First-principles data

formula  space group  case  theory  remark  result
trimolybdenum silicide  Pm-3n, no. 223  S trapped at a vacancy of Mo, S next to 6 Mo and 3 Si, including the vacancy's formation, S taken from S2 gas, removed Mo referred to the pure element  RPBE on rescaled r2SCAN geometries  not checked against measurements  solution energy (without zero-point energy) 1.61 eV; solution energy (with zero-point energy from r2SCAN) 1.64 eV
diamond cubic elemental silicon  Fd-3m, no. 227  defect pair of boron on a lattice site and selenium on a lattice site (B_Si–Se_Si), net spin 0 μB at charge +1 and 1 μB at charge 0  r²SCAN  such values missed their lab check  relaxation energy (charge +1, from the geometry of charge 0) 0.03 eV; Huang Rhys factor (charge +1, from the geometry of charge 0) 0.73; effective phonon energy (charge +1, along the +1/0 configuration coordinate) 36 meV; relaxation energy (charge 0, from the geometry of charge +1) 0.03 eV; Huang Rhys factor (charge 0, from the geometry of charge +1) 0.71; effective phonon energy (charge 0, along the +1/0 configuration coordinate) 35 meV
Zn/Zr co-substituted wurtzite Al0.75Sc0.25N with cation-site fractions of 4.17% Zn and 4.17% Zr  -  stress-free, one quasi-random Al32Sc12Zr2Zn2N48 cell, uniform polarization reversal through the layered hexagonal structure  r2SCAN+rVV10  not checked against measurements  switching barrier 101.1 meV per formula unit; energy of the reversed state relative to the start, with the dopants left in place 11.0 meV per formula unit; spontaneous polarization (half the charge switched along c) 112.8 μC/cm²
vapor-phase conversion of AlH2(CH3) and SiH4 into AlH3 and SiH3CH3 by exchange of ligands  -  -  PBE0-D3(BJ)//ωB97X-D3(BJ)  not checked against measurements  activation enthalpy at 298 K (from separated reactants, singlet path) 75.1 kJ/mol
zircon-type hafnium orthosilicate  -  defect pair of silicon-site boron and hafnium-site titanium (B_Si–Ti_Hf), charge 0, spin 1/2, about Cs symmetry, nucleus: B with 3 O at 1.40 Å, part of the defect, 2.27 Å from the atom with the most spin  HSE06  a lower, rearranged state exists; in a test radical the isotropic part was over 25% off the all-electron value  isotropic ¹¹B hyperfine coupling a -0.34 MHz; axial ¹¹B hyperfine coupling b (A∥ = a + 2b) 1.61 MHz
gas-phase dissociative ionization e⁻ + TeCl(OtBu) → Te(OtBu) + Cl⁺ + 2 e⁻  -  -  CCSD(T)//ωB97X-D3(BJ)  not checked against measurements  thermochemical threshold energy at 0 K 15.63 eV
beta-Ga2O3  C2/m  Be on Ga's site next to Mg on Ga's site, charge -1, spin 1/2, on the Ga site with 4 O at a mean 1.84 Å and the Ga site with 6 O at a mean 2.00 Å, about C1 symmetry, nucleus: Ga with 4 O at 1.83 to 1.86 Å, 3.53 Å from the atom with the most spin  r2SCAN on HSE06 geometries  -  quadrupole coupling eQVzz/h of ⁶⁹Ga -18.0 MHz; net spin on the atom (in its Voronoi cell) -0.001 electrons
indium gallium zinc oxide  P2/m, no. 10  gallium-site rhenium (Re_Ga), Ga and Zn ordered in rows, charge +2, spin 1, about Cs symmetry, nucleus: Zn with 4 O at 1.93 to 2.07 Å, 3.29 Å from the atom with the most spin, mean of 2 alike  HSE06  -  quadrupole coupling eQVzz/h of ⁶⁷Zn 14.6 MHz; field-gradient asymmetry η 0.58; net spin on the atom (in its Voronoi cell) 0.005 electrons; net s spin on the atom (in its PAW sphere) 0.003 electrons; net p spin on the atom (in its PAW sphere) 0.002 electrons
hydroxylated m-ZrO2(-111), 4.5 bridging OH groups per nm²  -  ordered monolayer of the aminosilane C12H29NSi (O-H* + R-SiMe2(NMe2) → O-SiMe2R* + HNMe2, R = octyl), 2.25 molecules per nm², 1 per cell  BEEF-vdW on rev-vdW-DF2 geometries  not checked against measurements; includes a rearrangement of the surface  reaction energy per molecule (from the uncoated surface and the gas, negative if favourable) -1.40 eV
hafnium zirconate  P21, no. 4  hafnium-site platinum (Pt_Hf), an ordered alloy, in the growth that favours it most, with chemical potentials relative to the elements of 0 eV for Pt and -9.21 eV for Hf  r2SCAN with HSE06 band edges  not checked against measurements  formation energy with Fermi level at valence band top (charge +2) -0.29 eV; formation energy with Fermi level at valence band top (charge 0) 1.48 eV; formation energy with Fermi level at valence band top (charge -1) 4.31 eV; formation energy with Fermi level at valence band top (charge -2) 7.48 eV; formation energy with Fermi level at valence band top (charge -3) 11.67 eV; formation energy with Fermi level at valence band top (charge -4) 15.41 eV
a-In-Zn-O (cation ratio In:Zn = 5:1)  -  In atom (bonded to 6 O; 2.63 Å from the defect) at interstitial H (charge -1; as a hydroxyl; nearest metals In at 2.6 Å, In at 2.6 Å, In at 2.7 Å, Zn at 2.9 Å and In at 2.9 Å)  HSE06 on r2SCAN geometries  such values missed their lab check, which had only other elements; a learned potential made the glass; it may ionize in a larger cell; metals trap two of the electrons, and in HSE06 such forms are almost never as stable as charge +1; includes a lasting rearrangement of the glass  quadrupole coupling C_Q of ¹¹⁵In 64 MHz
wurtzite InN  P63mc  Er on In's site  DD-RSH-CAM  -  distance from the Er atom to its nearest neighbour, N (charge 0) 2.22 Å; displacement of the Er atom from the lattice site (charge 0) 0.02 Å
zinc(II) selenide  F-43m, no. 216  N on Se's site at the Se core of the 30° Shockley partial, Burgers vector 1/6⟨112⟩, line along ⟨110⟩, glide plane (111), lowest core structure found, one defect per 16.0 Å of line  r²SCAN  -  distance from N to its nearest atom (at the core, charge +1) 1.94 Å; Löwdin charge of N (at the core, charge +1) -1.63 e; distance of its best site from the core's centre (charge +1) 3.8 Å; excess Voronoi volume of its best site in the clean core (charge +1) -2.4 %
6-layer stack of BN in Ab Bc Ab Bc Ca Ab stacking  -  sites lettered from the bottom, anions in capitals  r2SCAN+rVV10  not checked against measurements  share of the valence band maximum on layer 6 from the bottom 0.00 %; conduction band minimum relative to the vacuum above (at M) -1.060 eV; share of the conduction band minimum on layer 1 from the bottom 0.00 %; share of the conduction band minimum on layer 2 from the bottom 1 %; share of the conduction band minimum on layer 3 from the bottom 7 %; share of the conduction band minimum on layer 4 from the bottom 23 %
titanium monocarbide  Fm-3m, no. 225  carbon-site tin (Sn_C), rich limits set by the pure elements or spontaneous vacancies, ignoring other compounds  r²SCAN  not checked against measurements  solution energy (Ti-rich, Sn from bulk Sn) 6.06 eV; solution energy (C-rich, Sn from bulk Sn) 6.87 eV
α-cristobalite SiO2(101) with 4.9 single silanols per nm²  -  reaction O-BEt2* + NH3 → O-BEt(NH2)* + C2H6 (co-reactant's ligand exchange; following O-H* + BEt3 → O-BEt2* + C2H6; the grafted B is bonded to one O of the surface), 1.63 nm² cell  RPBE//r2SCAN+rVV10  r2SCAN+rVV10 missed its lab check on barriers  activation barrier (from the adsorbed state) 1.54 eV; transition-state energy (relative to the separated reactants) 1.18 eV; reverse barrier (from the adsorbed products) 2.23 eV
the reactant complex of the gas-phase insertion BCl3 + GeH2 → BCl2GeH2Cl  -  singlet  PW6B95-D3(BJ)//ωB97X-D3(BJ)  not checked against measurements  enthalpy at 298 K relative to the separated reactants -80.9 kJ/mol
intermediate in the aqueous cleavage of the B-O bond of B(OH)2-OSi(OH)3 (a cluster model of borosilicate glass) by HF2⁻  -  2 further explicit waters, etchant at 1 mol/L, associative path; at this point: adduct  ωB97M-V/SMD//B3LYP-D4  -  B-O Wiberg bond order (bond to the leaving group) 0.80; intrinsic atomic orbital charge on the central B 0.95 e; intrinsic atomic orbital charge on the leaving O -0.92 e; B-F Wiberg bond order (new bond) 0.69
HCO* → CH* + O* on the Al-terminated NiAl(100) surface  -  -  rev-vdW-DF2  not checked against measurements  reaction energy (each species adsorbed separately) -1.02 eV
reaction Co(acac)3(g) + 3/2 Al(CH3)2Cl(g) → CoAl(s) + 1/2 AlCl3(g) + 9/2 C2H4(g) + 6 CO(g) + 3 CH4(g)  -  acac: acetylacetonate  rev-vdW-DF2  this method missed its lab check, putting depositions too far uphill  electronic reaction energy 8.21 eV; reaction free energy with each gas at 1 bar (200 °C) -0.84 eV; reaction free energy with each gas at 1 bar (300 °C) -2.54 eV; reaction free energy with each gas at 1 bar (400 °C) -4.21 eV
amorphous In-Ga-Zn oxide (In:Ga:Zn = 1:4:1)  -  O atom (bonded to 2 Ga and 1 Zn; 3.68 Å from the defect) at interstitial H (charge +1; as a hydroxyl; nearest metals Ga at 2.3 Å, Zn at 2.3 Å, Ga at 2.4 Å, Ga at 2.5 Å and In at 2.8 Å)  r²SCAN  such values missed their lab check; a learned potential made the glass  quadrupole coupling C_Q of ¹⁷O 5.75 MHz; field-gradient asymmetry η 0.50
disilicon dinitride oxide  -  recoiling O atom, sinoite structure, axes c < b < a, bonded to 2 Si, 200-atom cell at 0 K, kicked along [-0.39 1 -0.21], 48° from pointing at a bonded neighbour, on a line that passes 0.6 Å from the N atom 2.6 Å ahead  r2SCAN molecular dynamics  this method missed its lab check in oxides; from the kinematics of one head-on collision with a free atom  minimum H ion energy to give the threshold recoil (for any lasting damage) 96.8 eV; minimum He ion energy to give the threshold recoil (for any lasting damage) 33.7 eV; minimum B ion energy to give the threshold recoil (for any lasting damage) 22.4 eV; minimum F ion energy to give the threshold recoil (for any lasting damage) 21.8 eV; minimum Ar ion energy to give the threshold recoil (for any lasting damage) 26.4 eV; minimum As ion energy to give the threshold recoil (for any lasting damage) 37.2 eV
gas-phase oxidative addition of H2S at Rh(C2H4)2(acac) to form RhH(C2H4)2(acac)(SH)  -  acac: acetylacetonate  transition-state theory with Eckart tunneling on ωB97M-V//ωB97X-D3(BJ)  this method missed its lab check on rates; may be far slower at low pressure  log10 of the reaction probability per collision (100 °C, high-pressure limit) -13.3; log10 of the reaction probability per collision (200 °C, high-pressure limit) -11.3; log10 of the reaction probability per collision (300 °C, high-pressure limit) -10.0; log10 of the reaction probability per collision (400 °C, high-pressure limit) -9.0
(01-12) surface of InF3  -  ligand transfer F* + AlCl(CH3)2 → Cl* + AlF(CH3)2, which hands Cl to a top In atom (originally bonded to 6 F; already with 2 Cl in place of as many F), 1.17 nm² cell  RPBE//r2SCAN+rVV10  not checked against measurements; the ligand ends on another atom  reaction energy (from the separated reactants to the separated products) -0.04 eV
B- and P-doped silica glass with B:P:Si = 3:2:14 (simulated as Si28B6P4O75)  -  reaction Si-O + HCl → Si-Cl + H-O of one molecule with one Si-O bond, at one 1.6 Å bond picked as typical, with the attacked Si bonded to 4 O, and the leaving O to 2 Si at an angle of 138° to the bond, in the product  r2SCAN+rVV10  the glass is a bond-switching model; the attacked bond doesn't fully break  Bader charge of the attacked Si 3.21 e; Bader charge of the leaving O -1.56 e; Bader charge of the molecule's Cl -0.75 e; Bader charge of the transferred H 0.69 e
Ga-doped ZnTe (F-43m, 5.6×10²⁰ cm⁻³, 3.12% of Zn sites substituted)  -  periodic array of neutral dopants, at the undoped r2SCAN+rVV10 lattice, no spin-orbit coupling  LAK on r2SCAN geometries  not checked against measurements  theoretical mean energy of the majority-spin impurity band in the gap (above the valence band edge) 1.61 eV; theoretical bottom of the majority-spin impurity band in the gap (above the valence band edge) 1.31 eV; theoretical top of the majority-spin impurity band in the gap (above the valence band edge) 1.69 eV; filling of the majority-spin impurity band in the gap 100 %; share on Ga of the majority-spin impurity band in the gap 30 %; share on Ga's neighbors of the majority-spin impurity band in the gap 50 %
gaseous YCp2Br⁻  -  doublet, anion of: bromobis(cyclopentadienyl)yttrium  ωB97X-D3(BJ)  -  shortest Y-C distance (center to ligand) 2.620 Å; longest Y-C distance (center to ligand) 2.654 Å; Y-Br distance 2.731 Å; smallest Br-Y-Cp angle 111 degrees; largest Br-Y-Cp angle 112 degrees; Cp-Y-Cp angle 132 degrees
wurtzite AlN(0001) sandwiched between short-circuited Ru(0001) electrodes  -  8 cation planes thick, hcp Ru strained to fit the film, abrupt single-domain model, with 2/3 N added for each outermost cation at its top interface, polarized away from the top interface  r2SCAN+rVV10  not checked against measurements  out-of-plane electric field in the film (negative if it opposes the polarization) 7.5 MV/cm
oxygen vacancy near the interface of (110)-oriented In0.5Ga0.5As with Al2O3  -  2.5 Å into the amorphous Al2O3 from interface 2, the lower (110) face of In0.5Ga0.5As against Al2O3, at a site bonded to 3 Al  HSE06  one site in one model; one charge is only metastable; includes a wider rearrangement of the stack; not converged with the cell's size; a lower structure may be missing; this method missed its lab check  transition level above valence band of In0.5Ga0.5As (+2/+1) 0.90 eV; transition level below conduction band of In0.5Ga0.5As (+2/+1) -0.38 eV; transition level above valence band of amorphous Al2O3 (+2/+1) 4.30 eV; transition level below conduction band of amorphous Al2O3 (+2/+1) 1.14 eV
single Ar atom on free-standing graphene with a 5-7-7-5 (Stone-Wales) defect  -  -  r2SCAN+rVV10  r2SCAN+rVV10 missed its lab check on the few such cases measured; bonds of the sheet break open  energy relative to the free gas (at the transition state for passing through) 14.22 eV; barrier to pass through the sheet from its physisorption well 14.33 eV
amorphous In-Ga-Zn oxide (In:Ga:Zn = 3:1:1)  -  O atom (bonded to 2 In and 2 Zn; 2.22 Å from the defect) at interstitial H (charge -1; as H on metal; nearest metals Zn at 1.7 Å, In at 1.8 Å, Zn at 2.8 Å, Ga at 3.1 Å and In at 3.2 Å)  r²SCAN  such values missed their lab check; a learned potential made the glass; usually not the lowest form at this charge  quadrupole coupling C_Q of ¹⁷O 2.90 MHz; field-gradient asymmetry η 0.62
hafnium dioxide  Pca21, no. 29  defect pair of hafnium-site silicon and hafnium-site zirconium (Si_Hf–Zr_Hf), charge +1, spin 1/2, about C1 symmetry, nucleus: Zr with 7 O at 2.00 to 2.71 Å, part of the defect, 2.71 Å from the atom with the most spin  PBEsol on HSE06 geometries  the isotropic part is numerically unsure by about 3 MHz; the electron may be partly the host's own; the isotropic part lacks core polarization  isotropic ⁹¹Zr hyperfine coupling a 2.41 MHz